{"compound": "HAsTe3", "space_group": "R-3, #148", "system": "at 0.5 GPa", "method": "DFT-LDA", "electronic DOS in a window of about ±0.2 eV centered on the Fermi energy [states/eV per atom]": 0.458}
{"compound": "PbC3", "space_group": "P-4m2", "method": "rev-vdW-DF2", "electronic DOS in a window of about ±0.2 eV centered on the Fermi energy [states/eV per atom]": 0.373, "Fermi-surface average of v_F [10⁵ m/s]": 6.571}
{"compound": "W3Pt", "space_group": "Pm-3m, #221", "method": "WC", "electronic DOS in a window of about ±0.2 eV centered on the Fermi energy [states/eV per atom]": 0.771, "Fermi-surface average of v_F [10⁵ m/s]": 6.086}
{"compound": "TaNb2CP2", "space_group": "Cm, #8", "method": "GGA-PBEsol", "electronic DOS in a window of about ±0.2 eV centered on the Fermi energy [states/eV per atom]": 0.616}
{"compound": "CoCu", "space_group": "P-6m2, #187", "method": "GGA-PBE", "electronic DOS in a window of about ±0.2 eV centered on the Fermi energy [states/eV per atom]": 0.979, "Fermi-surface average of v_F [10⁵ m/s]": 3.212, "spin polarization near the Fermi level [%]": -65.56, "highest spin moment of any atom [μ_B]": 1.590}
{"compound": "AgZn", "space_group": "Pm-3m", "system": "on the lattice of AgCd", "method": "MS2", "electronic DOS in a window of about ±0.2 eV centered on the Fermi energy [states/eV per atom]": 0.263, "Fermi-surface average of v_F [10⁵ m/s]": 14.62}
{"compound": "B2 TiOs", "space_group": "Pm-3m", "method": "DFT-LDA", "electronic DOS in a window of about ±0.2 eV centered on the Fermi energy [states/eV per atom]": 0.201, "Fermi-surface average of v_F [10⁵ m/s]": 7.612}
{"compound": "Hf3Nb4", "space_group": "Fmm2, #42", "system": "uniaxial [010] strain of -0.5%", "method": "GGA-PBE", "electronic DOS in a window of about ±0.2 eV centered on the Fermi energy [states/eV per atom]": 1.546, "E_strain [meV/atom]": 0.334, "axial stress under uniaxial loading (tensile positive) [GPa]": -0.588}
{"compound": "Pb2TiNbO6", "space_group": "P4/mmm, #123", "method": "LAK", "electronic DOS in a window of about ±0.2 eV centered on the Fermi energy [states/eV per atom]": 0.242, "spin polarization near the Fermi level [%]": 26.69, "highest spin moment of any atom [μ_B]": 0.379}
{"compound": "TiWN2", "space_group": "P-6m2, #187", "method": "PW91", "electronic DOS in a window of about ±0.2 eV centered on the Fermi energy [states/eV per atom]": 0.467, "Fermi-surface average of v_F [10⁵ m/s]": 2.450}
{"compound": "AgBiSe2", "space_group": "P4/mmm, #123", "method": "DFT-LDA", "electronic DOS in a window of about ±0.2 eV centered on the Fermi energy [states/eV per atom]": 0.281}
{"compound": "ReMoSe4", "space_group": "P-6m2, #187", "method": "DFT-LDA", "electronic DOS in a window of about ±0.2 eV centered on the Fermi energy [states/eV per atom]": 0.560}
{"compound": "Fe2PtNi", "space_group": "Pmmm, #47", "method": "DFT-LDA", "electronic DOS in a window of about ±0.2 eV centered on the Fermi energy [states/eV per atom]": 0.794, "Fermi-surface average of v_F [10⁵ m/s]": 3.256, "spin polarization near the Fermi level [%]": -15.74, "highest spin moment of any atom [μ_B]": 2.534}
{"compound": "VMoH", "space_group": "Cm, #8", "system": "in the TiMoH lattice", "method": "r²SCAN", "electronic DOS in a window of about ±0.2 eV centered on the Fermi energy [states/eV per atom]": 0.479, "Fermi-surface average of v_F [10⁵ m/s]": 4.282}
{"compound": "Mg3Sn", "space_group": "Pm-3m, #221", "method": "GGA-PBE", "electronic DOS in a window of about ±0.2 eV centered on the Fermi energy [states/eV per atom]": 0.396, "Voigt–Reuss–Hill shear modulus [GPa]": 25.46, "modulus of elasticity (Hill average) [GPa]": 64.37, "elastic constant C11 [GPa]": 81.65, "elastic constant C12 [GPa]": 27.38, "elastic constant C44 [GPa]": 24.40}
{"compound": "TaAl2", "space_group": "Cmmm, #65", "method": "LAK", "electronic DOS in a window of about ±0.2 eV centered on the Fermi energy [states/eV per atom]": 0.410}